Calculated properties

1. lithium nickel silicide (LiNi2Si) (Fm-3m): HSE06 hybrid DFT theoretical energy gap 0.00 eV
2. IrPt2Sn4 (R-3m): HSE06 hybrid DFT theoretical energy gap 0.00 eV
3. HfZrBi intermetallic (I4mm), (110) surface, 7.9 Å film: HSE06 hybrid DFT theoretical energy gap 0.00 eV
4. CoPtCu2 intermetallic (P4mm): HSE06 hybrid DFT theoretical energy gap 0.00 eV